First-principles data

## AgAuAl2 (P-1)
HSE results
energy of formation: -0.23 eV/atom

## Y2Ta2C3 (C2/m)
SevenNet-0 (machine-learned potential) results
energy of formation: -0.55 eV/atom

## Rb2P2MnS6 (P21/c)
MACE-MPA-0 (machine-learned potential) results
energy of formation: -0.74 eV/atom

## ZrW2 (P63/mmc)
HSE results
energy of formation: -0.10 eV/atom

## Zr2TiPdNi3P4 (Pm)
r²SCAN results
energy of formation: -1.02 eV/atom

## Hf3TiS5Se3 (Cm)
PET-MAD-S 1.6+D3(BJ) (machine-learned potential) results
energy of formation: -1.69 eV/atom

## Sc6As2S (C2/m)
PET-OMAD-S (machine-learned potential) results
energy of formation: -1.16 eV/atom

## Ba8Sr3CaN4Bi4 (I4/mmm)
SevenNet-0 (machine-learned potential) results
energy of formation: -0.82 eV/atom